Th4Si3S (I4/mmm)
functional: r2SCAN+rVV10
shear modulus: 53 GPa
Young's modulus: 135 GPa

(10-14) ilmenite-type MgTiO3 surface
functional: DFT (PBEsol)
surface energy: 1.1 J/m2

HgGa4Sb4Te (R3m), Ni_{i} defect
functional: r2SCAN, against HSE06's band edges
defect's donor level, below the conduction-band bottom: 0.22 eV
defect's deepest level, from the nearer band edge: 0.22 eV

lanthanum zirconium oxide (La2ZrO5) (Pnma), (101) slab
functional: DFT (r2SCAN)
surface energy: 0.9 J/m2

InAlN2 (Pna21), interstitial H
functional: a hydrogen-like model (on r2SCAN's band mass)
remark: a hydrogen-like estimate
defect's donor level by HSE06, below the conduction-band bottom: 0.03 eV
defect's deepest level by HSE06, from the nearer band edge: 0.03 eV

manganese cobalt boride (Mn2CoB2) (Cmmm)
functional: r2SCAN+rVV10
shear modulus: 166 GPa
Young's modulus: 400 GPa

scandium copper antimonide (Sc5Cu2Sb) (I4/mcm)
functional: DFT (r2SCAN)
calculated band gap: 0.0 eV

manganese iron silicide (MnFe3Si4) (R3), (01-12) slab
functional: DFT (r2SCAN)
surface energy: 1.9 J/m2

scandium copper silicide (ScCu6Si2) (P4/mmm), (103) slab
functional: DFT (r2SCAN)
surface energy: 1.5 J/m2

Mg8Sn intermetallic (I4/mmm), (100) slab
functional: DFT (r2SCAN)
surface energy: 0.7 J/m2

Ti3VO8 (C222)
functional: r2SCAN+U
volume: 11 Å³/atom

FeNi5Al2 intermetallic (Pbam)
functional: DFT (r2SCAN)
shear modulus: 89 GPa
Young's modulus: 232 GPa